Q: What does r2SCAN+rVV10 give for the band of the bend of OH bonded to Si (mixed with the Si-O stretch of OH bonded to Si; motion of the slab's own bonds; 4 modes per cell) at the reacting site before the step O-H* + HfCp2Cl2 → O-Hf(C5H5)2Cl* + HCl on α-cristobalite SiO2(101) with 4.9 single silanols per nm² (1.6 nm² cell)?
A: The share of the named motion in the band is 61 %.